Calculated properties

With PET-OMat-S (machine-learned potential), we obtain for Sc2TiZnN [P4/mmm] (remark: without LO-TO splitting) a top optical phonon of 556 cm⁻¹.